first transition state in the aqueous cleavage of the Si-C bond of Si(OH)3-CH3 (a cluster model of a low-k organosilicate) by water, 6 further explicit waters, in pure water, dissociative path; at this point: Si-C breaks and 3 H transfers; ωB97M-V/SMD//B3LYP-D4; WBI(Si–C_leaving) 0.43; IAO partial charge of the central Si 1.85 e; IAO charge q(C) of the leaving atom -0.92 e
Ga2O3 (amorphous), O atom (bonded to 3 Ga; 2.67 Å from the defect) at an O vacancy with one H 2.6 Å away (charge -1; as H on metal; the missing O was bonded to 4 Ga; the metals nearest to the vacant site are Ga at 1.5 Å, Ga at 1.8 Å, Ga at 2.3 Å, Ga at 2.3 Å and Ga at 3.3 Å); r²SCAN (remark: not checked against measurements; a learned potential made the glass; metals trap two of the electrons; without the cell's charged background, about 0.2 eV higher per unit of positive charge; with the core hole its sign may differ); O 1s binding energy shift in the initial-state approximation, relative to the O mean in the pristine film -0.32 eV; O 1s binding energy shift in the initial-state approximation, relative to the same atom without the defect -0.16 eV
α-cristobalite SiO2(101) with 2.4 OSiMe3 and 2.4 OH per nm², Cl atom (bonded to Mo; accepting an H bond from O; one of 2 alike) of intact adsorbed MoCl5, coverage 0.61 per nm²; PBEsol ΔSCF on r2SCAN+rVV10 geometries (remark: its lab check passed, but had no case like this; one of several forms of this termination); Cl 2p3/2 binding energy (referenced to the vacuum level of the adsorbate-free surface, calibrated to one measured line) 203.69 eV
amorphous Al2O3 film on a β-Ga2O3(-201) substrate, O atom (bonded to 1 Al at 1.78 Å and 2 Ga at 1.85 to 2.02 Å; 1.9 Å from the defect's centre; 0.7 Å into the amorphous Al2O3 from the interface) at an O vacancy (charge +2; 0.8 Å into the β-Ga2O3 from the interface) in a stack; PBEsol ΔSCF on HSE06 geometries (remark: atoms' shifts narrowly missed their lab check; one small model of the interface; the glass has partly ordered; includes a wider rearrangement of the stack); defect-induced shift in the O 1s binding energy of the same atom 0.54 eV; O 1s initial-state shift referenced to the same atom without the defect 0.65 eV; final-state contribution to the O 1s core-level shift relative to the same atom without the defect -0.11 eV
interstitial H in amorphous In-Si oxide (In:Si = 14:1), charge -1, with H bonded to In at 1.94 Å, In at 2.14 Å, In at 2.19 Å, and 2.44 Å from the nearest O; r²SCAN (remark: a learned potential made the glass; this method's wavenumbers just missed their lab check); highest H vibrational frequency in the harmonic approximation 1327 cm⁻¹; net atomic charge of H from Bader analysis -0.49 e
amorphous phase of In-Ga-Zn-O with 2:1:3 cation stoichiometry, O atom (neighbours Ga at 1.89 Å (which has 4 O), Zn at 1.96 Å (4 O), Zn at 2.07 Å (4 O), In at 2.38 Å (3 O); 3.18 Å from the defect) at an O vacancy (charge 0; the missing O was bonded to 2 In and 2 Zn; nearest metals In at 1.6 Å, Zn at 1.8 Å, In at 2.3 Å, Zn at 2.5 Å and Zn at 3.4 Å); r2SCAN with a full core hole (remark: such values missed their lab check; a learned potential made the glass); defect-induced shift of the same atom's O K-edge onset -0.19 eV; O K-edge NEXAFS centroid shift referenced to the same atom without the defect 0.00 eV
HfCpCl3 adsorbed on Si-terminated HfSi(210) (axes b < c < a); r2SCAN+rVV10//rev-vdW-DF2 (remark: the same calculation in rev-vdW-DF2 missed its lab check on binding energies); harmonic free energy of adsorption at 10 Pa and 200 °C -0.96 eV; harmonic free energy of adsorption at 10 Pa and 300 °C -0.65 eV; harmonic free energy of adsorption at 10 Pa and 400 °C -0.35 eV
the reaction Si3H8* → SiH3SiH2* + SiH3* on Si-terminated MnP-type RhSi(011) (axes b < a < c) precovered with 4.4 CH2CHCH2 per nm², 1.58 nm² cell; harmonic transition-state theory on RPBE//rev-vdW-DF2 (remark: no saddle, and the path may rise further); base-10 logarithm of the reaction probability per incident gas molecule at 300 °C, if not blocked by the layer -31.1